DFT results

crystal & case & method & remark & log10 of the rate constant in s⁻¹ from the start of the path at 700 °C & log10 of the rate constant in s⁻¹ from the start of the path at 900 °C & log10 of the rate constant in s⁻¹ from the start of the path at 1100 °C \\
\hline
otherwise clean GaN(10$\bar{1}$0) surface & reaction Al(CH3)2* + H* → AlCH3* + CH4(g) (elimination from an adsorbed fragment; the group's CH3 leaves with the other site's H) at two bonded surface atoms (Ga-H and N-Al(CH3)2), 1.32 nm² cell & transition-state theory on HSE06-D3(BJ)//r2SCAN+rVV10 & not checked against measurements; the surface rearranged as it relaxed & 1.9 & 4.0 & 5.4 \\